Q: What does PBE0-D3(BJ)//ωB97X-D3(BJ) give for the reaction NbF2Cl3(g) → NbFCl3(g) + F(g) (remark: not checked against measurements)?
A: The bond dissociation energy D_0 is 4.62 eV.